{"formula": "a-SiO2 (4.1 OH/nm²)", "case": "reaction O-H* + HfCl4 → O-HfCl3* + HCl at a full inhibitor layer of trimethoxy(propyl)silane (bound by Si(nPr)(OMe)3 + H* → SiC5H13O2* + CH4O; 2.8 per nm²), less one molecule per cell,, supercell area 1.45 nm², p_gas = 10 Pa", "xc": "transition-state theory on rev-vdW-DF2//r²SCAN+rVV10", "remark": "not checked against measurements; an unconfirmed saddle; one patch of a glass that a learned potential made; the slab has a lower form; with estimated vibrations", "Arrhenius activation energy of the reaction from the adsorbed state (250 °C) [eV]": 0.40, "log10 of the rate constant of the reaction from the adsorbed state in s⁻¹ (250 °C)": 9.2, "log10 of the reverse rate constant in s⁻¹ (250 °C)": 10.3, "log10 of the reaction probability per collision (250 °C)": 0.0}
{"formula": "amorphous Si3N4 with surface densities of 4.3 NH2 and 4.3 NH per nm²", "case": "reaction N-H* + HBpin → N-B(pin)* + H2 (HBpin = pinacolborane), supercell area 1.16 nm², p_gas = 10 Pa", "xc": "transition-state theory on ωB97M-V//r²SCAN+rVV10", "remark": "r2SCAN+rVV10 missed its lab check on sticking probabilities; its edge-sharing tetrahedra may be unusually reactive; one patch of a glass that a learned potential made; the slab has a lower form", "Arrhenius activation energy of the reaction from the adsorbed state (250 °C) [eV]": 1.11, "log10 of the rate constant of the reaction from the adsorbed state in s⁻¹ (250 °C)": 1.7, "log10 of the reverse rate constant in s⁻¹ (250 °C)": -5.4, "log10 of the reaction probability per collision (250 °C)": -8.1}
{"formula": "a-Al2O3 (7.2 OH/nm²)", "case": "reaction O-H* + SiMe2(nBu)(NMe2) → O-SiMe2(nBu)* + HNMe2 (SiMe2(nBu)(NMe2) = butyl(dimethylamino)dimethylsilane), supercell area 2.22 nm², p_gas = 10 Pa", "xc": "transition-state theory on optB88-vdW//r²SCAN+rVV10", "remark": "r2SCAN+rVV10 missed its lab check on sticking probabilities; a lower path may exist; one patch of a glass that a learned potential made; the slab has a lower form", "Arrhenius activation energy of the reaction from the adsorbed state (250 °C) [eV]": 1.02, "log10 of the rate constant of the reaction from the adsorbed state in s⁻¹ (250 °C)": 2.4, "log10 of the reverse rate constant in s⁻¹ (250 °C)": -2.4, "log10 of the reaction probability per collision (250 °C)": -4.8}